1. CH2OH adsorbate on ruthenium (0001) with ethylbenzene preadsorbed at an areal density of 1.3 nm⁻², 1.59 nm² cell, PhEt: ethylbenzene: optB88-vdW//rev-vdW-DF2 (remark: the same calculation in rev-vdW-DF2 missed its lab check on clean surfaces; the clean surface's cell may differ in width) weakening of adsorption relative to the clean surface (positive if weaker) 0.06 eV